Computed values

In experiments on Th3P4 (I-43d), the formation enthalpy is -273 kcal/mol, or -1.691 eV/atom (single crystal, 298 K). Within HSE06 hybrid DFT, Th3P4 in I-43d is found to have a formation energy per atom of -1.64 eV per atom.
Li8BaZn in P-6 was studied in DFT (PBEsol), where its formation energy per atom equals 0.03 eV per atom.